Calculations on the aqueous conversion of [Cd(OH)3(H2O)]⁻ (distorted tetrahedral, singlet) to [Cd(OH)3]⁻ (trigonal planar, singlet) (balanced by liquid water) with r²SCAN-D4/SMD//B3LYP-D4 with no outer waters (remark: not checked against measurements) yield a ΔG⦵ at 25 °C of 4.2 kJ mol⁻¹.
With ωB97M-V/SMD//B3LYP-D4 with no outer waters, we obtain for the aqueous conversion of [Ba(OH)2(H2O)5] (distorted capped trigonal prismatic, singlet) to [Ba(OH)2(H2O)3] (trigonal bipyramidal, singlet) (balanced by liquid water) (remark: not checked against measurements) a ΔG⦵ at 25 °C of 9.3 kJ mol⁻¹.
Calculations on the aqueous conversion of [Ce(C3H3O4)(H2O)7]²⁺ (tricapped trigonal prismatic, doublet, ligand bound by 2 carboxyl O, protonated at carboxyl O) to [Ce(C3H3O4)(H2O)8]²⁺ (tricapped trigonal prismatic, doublet, ligand bound by 1 carboxyl O, protonated at carboxyl O) (balanced by liquid water; ligand, in any protonation state: malonate) with ωB97M-V/SMD//B3LYP-D4 with 12 explicit outer waters and a learned potential's vibrations (remark: not checked against measurements; unsure by about 10 kJ/mol) yield a ΔG⦵ at 25 °C of 11.0 kJ mol⁻¹.
Calculations on the aqueous conversion of [Sn(C3H4N2)(OH)(H2O)]⁺ (trigonal pyramidal, singlet, ligand bound by 1 ring N, protonated at ring N) to [Sn(C3H4N2)(OH)(H2O)2]⁺ (seesaw, singlet, ligand bound by 1 ring N, protonated at ring N) (balanced by liquid water; ligand, in any protonation state: imidazole) with ωB97M-V/SMD//B3LYP-D4 with 12 explicit outer waters and a learned potential's vibrations (remark: not checked against measurements; unsure by about 10 kJ/mol) yield a ΔG⦵ at 25 °C of 16.0 kJ mol⁻¹.
With ωB97M-V/SMD//B3LYP-D4 with no outer waters, we obtain for the aqueous conversion of C6H8NO6⁻ (singlet, protonated at amine N and carboxyl O) to C6H8NO6⁻ (singlet, closed by a hydrogen bond from an acidic OH to another of its oxygens, protonated at carboxyl O ×2) (ligand, in any protonation state: nitrilotriacetate) (remark: not checked against measurements) a ΔG⦵ at 25 °C of -1.9 kJ mol⁻¹.
With PBE0-D3(BJ)/SMD//B3LYP-D4 with no outer waters, we obtain for the aqueous conversion of [Bi(C2H8NO)(OH)(H2O)5]³⁺ (distorted pentagonal bipyramidal, singlet, ligand bound by 1 alcohol OH, protonated at amine N and coordinated alcohol O) to [Bi(C2H7NO)(H2O)6]³⁺ (dodecahedral, singlet, ligand bound by 1 alcohol OH and 1 amine N, protonated at coordinated alcohol O) (balanced by liquid water; ligand, in any protonation state: ethanolamine) (remark: not checked against measurements) a ΔG⦵ at 25 °C of -1.3 kJ mol⁻¹.
With ωB97M-V/SMD//B3LYP-D4 with 12 explicit outer waters and a learned potential's vibrations, we obtain for the aqueous conversion of [La(HO2)(OH)(H2O)6]⁺ (capped square antiprismatic, singlet, ligand bound by 1 O and 1 OH, protonated at coordinated O) to [La(HO2)(OH)(H2O)5]⁺ (dodecahedral, singlet, ligand bound by 1 O and 1 OH, protonated at coordinated O) (balanced by liquid water; ligand, in any protonation state: peroxide) (remark: not checked against measurements; unsure by about 10 kJ/mol) a ΔG⦵ at 25 °C of 16.0 kJ mol⁻¹.
Calculations on the aqueous conversion of [Al(H3SiO4)(OH)(H2O)4]⁺ (octahedral, singlet, ligand bound by 1 O, protonated at O ×3) to [Al(H3SiO4)(OH)(H2O)3]⁺ (trigonal bipyramidal, singlet, ligand bound by 1 O, protonated at O ×3) (balanced by liquid water; ligand, in any protonation state: silicate) with ωB97M-V/SMD//B3LYP-D4 with no outer waters (remark: not checked against measurements) yield a ΔG⦵ at 25 °C of 4.7 kJ mol⁻¹.
With PBE0-D3(BJ)/SMD//B3LYP-D4 with no outer waters, we obtain for the [CdF(H2O)5]⁺(aq) → [CdF(H2O)4]⁺(aq) step (octahedral → TBP, both in the singlet state) (balanced by liquid water) (remark: not checked against measurements) a ΔG⦵ at 25 °C of 2.5 kJ mol⁻¹.
Calculations on the aqueous conversion of [SrCl(H2O)7]⁺ (square antiprismatic, singlet) to [SrCl(H2O)6]⁺ (pentagonal bipyramidal, singlet) (balanced by liquid water) with r²SCAN-D4/SMD//B3LYP-D4 with no outer waters (remark: not checked against measurements) yield a ΔG⦵ at 25 °C of 2.6 kJ mol⁻¹.
Calculations on the aqueous conversion of [Co(HO2)3(H2O)3]⁻ (octahedral, quartet, ligand bound by 3 O, protonated at O ×3) to [Co(HO2)3(H2O)]⁻ (tetrahedral, quartet, ligand bound by 3 O, protonated at O ×3) (balanced by liquid water; ligand, in any protonation state: peroxide) with r²SCAN-D4/SMD//B3LYP-D4 with no outer waters (remark: not checked against measurements) yield a ΔG⦵ at 25 °C of -18.9 kJ mol⁻¹.
Calculations on the aqueous conversion of [Pb(C2O4)(H2O)2] (distorted seesaw, singlet, ligand bound by 2 carboxyl O) to [Pb(C2O4)(H2O)3] (square pyramidal, singlet, ligand bound by 2 carboxyl O) (balanced by liquid water; ligand, in any protonation state: oxalate) with PBE0-D3(BJ)/SMD//B3LYP-D4 with no outer waters (remark: not checked against measurements) yield a ΔG⦵ at 25 °C of 5.7 kJ mol⁻¹.
Calculations on the aqueous conversion of [TeO2(OH)]⁻ (trigonal pyramidal, singlet) to [TeO(OH)3]⁻ (seesaw, singlet) (balanced by liquid water) with r²SCAN-D4/SMD//B3LYP-D4 with no outer waters (remark: not checked against measurements) yield a ΔG⦵ at 25 °C of 8.7 kJ mol⁻¹.
Calculations on the aqueous conversion of [WO2(C2H4O2)2(OH)2] (distorted octahedral, singlet, ligand bound by 2 carboxyl O, protonated at carboxyl O ×2) to [WO2(C2H3O2)(C2H4O2)(OH)] (octahedral, singlet, ligand bound by 3 carboxyl O, protonated at carboxyl O) (balanced by liquid water; ligand, in any protonation state: acetate) with ωB97M-V/SMD//B3LYP-D4 with no outer waters (remark: not checked against measurements) yield a ΔG⦵ at 25 °C of 2.8 kJ mol⁻¹.
With PBE0-D3(BJ)/SMD//B3LYP-D4 with no outer waters, we obtain for the transformation of the singlet [GeCl4(OH)(H2O)]⁻ octahedron into the singlet [GeCl4(OH)]⁻ trigonal bipyramid with water as solvent (balanced by liquid water) (remark: not checked against measurements) a ΔG⦵ at 25 °C of -27.0 kJ mol⁻¹.
With PBE0-D3(BJ)/SMD//B3LYP-D4 with no outer waters, we obtain for the aqueous conversion of [Mn(C3H2O4)(H2O)4] (octahedral, sextet, ligand bound by 2 carboxyl O) to [Mn(C3H2O4)(H2O)5] (octahedral, sextet, ligand bound by 1 carboxyl O) (balanced by liquid water; ligand, in any protonation state: malonate) (remark: not checked against measurements) a ΔG⦵ at 25 °C of 20.5 kJ mol⁻¹.
Calculations on the aqueous conversion of [Ru(C3H2O4)2(H2O)2]⁻ (octahedral, doublet, ligand bound by 4 carboxyl O) to [Ru(C3H2O4)(C3H3O4)(OH)(H2O)2]⁻ (octahedral, doublet, ligand bound by 3 carboxyl O, protonated at carboxyl O) (balanced by liquid water; ligand, in any protonation state: malonate) with ωB97M-V/SMD//B3LYP-D4 with no outer waters (remark: not checked against measurements) yield a ΔG⦵ at 25 °C of 30.6 kJ mol⁻¹.
Calculations on the aqueous conversion of [InF3(H2O)4] (pentagonal bipyramidal, singlet) to [InF3(H2O)2] (trigonal bipyramidal, singlet) (balanced by liquid water) with r²SCAN-D4/SMD//B3LYP-D4 with no outer waters (remark: not checked against measurements) yield a ΔG⦵ at 25 °C of 9.3 kJ mol⁻¹.
Calculations on the aqueous conversion of [Al(C6H6O7)(H2O)3]⁺ (octahedral, singlet, ligand bound by 1 alcohol OH and 2 carboxyl O, protonated at carboxyl O and coordinated alcohol O) to [Al(C6H7O7)(OH)(H2O)4]⁺ (octahedral, singlet, ligand bound by 1 carboxyl O, protonated at alcohol O and carboxyl O ×2) (balanced by liquid water; ligand, in any protonation state: citrate) with LC-ωPBE-D3(BJ)/SMD//B3LYP-D4 with no outer waters (remark: not checked against measurements) yield a ΔG⦵ at 25 °C of 55.2 kJ mol⁻¹.
With r²SCAN-D4/SMD//B3LYP-D4 with no outer waters, we obtain for the aqueous conversion of [ReO3Cl(H2O)2] (distorted octahedral, singlet) to [ReO3Cl] (tetrahedral, singlet) (balanced by liquid water) (remark: not checked against measurements) a ΔG⦵ at 25 °C of 7.9 kJ mol⁻¹.
With ωB97M-V/SMD//B3LYP-D4 with no outer waters, we obtain for the aqueous conversion of [CaCl(H2O)6]⁺ (pentagonal bipyramidal, singlet) to [CaCl(H2O)5]⁺ (octahedral, singlet) (balanced by liquid water) (remark: not checked against measurements) a ΔG⦵ at 25 °C of -3.5 kJ mol⁻¹.
Calculations on the aqueous conversion of [Zr(C2H5O2)(OH)3(H2O)] (octahedral, singlet, ligand bound by 1 alcohol O and 1 alcohol OH, protonated at coordinated alcohol O) to [Zr(C2H5O2)(OH)3(H2O)2] (octahedral, singlet, ligand bound by 1 alcohol O, protonated at alcohol O) (balanced by liquid water; ligand, in any protonation state: ethylene glycol) with ωB97M-V/SMD//B3LYP-D4 with 12 explicit outer waters and a learned potential's vibrations (remark: not checked against measurements; unsure by about 10 kJ/mol) yield a ΔG⦵ at 25 °C of 19.0 kJ mol⁻¹.
With PBE0-D3(BJ)/SMD//B3LYP-D4 with no outer waters, we obtain for the aqueous conversion of [Ge(HO2)2(OH)4]²⁻ (octahedral, singlet, ligand bound by 2 O, protonated at O ×2) to [Ge(HO2)(O2)(OH)3]²⁻ (trigonal bipyramidal, singlet, ligand bound by 2 O, protonated at O) (balanced by liquid water; ligand, in any protonation state: peroxide) (remark: not checked against measurements) a ΔG⦵ at 25 °C of 10.2 kJ mol⁻¹.
With ωB97M-V/SMD//B3LYP-D4 with no outer waters, we obtain for the aqueous conversion of [NbO(OH)(H2O)4]²⁺ (distorted octahedral, singlet) to [Nb(OH)3(H2O)3]²⁺ (octahedral, singlet) (balanced by liquid water) (remark: not checked against measurements) a ΔG⦵ at 25 °C of 7.7 kJ mol⁻¹.